Formula; System; Method; Remark; Result
Ba-doped polar orthorhombic Hf₀.₅Zr₀.₅O₂ (Pca2₁) with Ba on 6.25% of cation sites and charge-compensating vacancies on 3.12% of O sites; (001) film at 0% biaxial strain, one quasi-random Hf15Zr15Ba2O62 cell; r2SCAN+rVV10; -; "effective coordination number of O 3.2; d_mean(O), bond length 2.133 Å"
a-InGaZnO (In:Ga:Zn = 4:1:1); "O atom (bonded to 3 In and 2 Zn; 3.43 Å from the defect) at interstitial H (charge +1; as a hydroxyl; nearest metals Zn at 2.5 Å, In at 2.6 Å, In at 2.6 Å, In at 3.3 Å and Zn at 3.4 Å)"; DFT (r2SCAN); "not checked against measurements; a learned potential made the glass; without the cell's charged background, about 0.2 eV higher per unit of positive charge; with the core hole its sign may differ"; "initial-state O 1s binding energy relative to the average for oxygen in the defect-free film -0.44 eV; change in the atom's initial-state O 1s binding energy on introducing the defect 0.03 eV"